{"formula": "tetragonal NbZrO4", "sg": "P4/mmm, tetragonal", "case": "uniaxial [110] strain of +3.6%, laterally clamped", "xc": "MACE-MPA-0 (machine-learned potential)", "energy relative to the unstrained cell [meV/atom]": 21.25, "uniaxial stress, positive in tension [GPa]": 16.60}
{"formula": "monoclinic In2Al5", "sg": "C2/m, monoclinic", "case": "biaxial ε_∥ = -1%, (100) plane", "xc": "PET-OMAD-S (machine-learned potential)", "energy relative to the unstrained cell [meV/atom]": 0.786, "mean in-plane stress, positive in tension [GPa]": -0.670}